crystal & case & theory & remark & energy of mixing from BiSbSeTe2 and BiSbSeS2 as such sheets [meV/atom] \\
\hline
Bi3Sb3Se3Te5S & sheet & PET-OMat-S (machine-learned potential) & doubtful: the cell and its end members may not have kept one structure & -3.023 \\
Bi3 S5 Sb3 Se3 Te1 & freestanding sheet & GGA-PBEsol & doubtful: the cell and its end members may not have kept one structure & -1.634 \\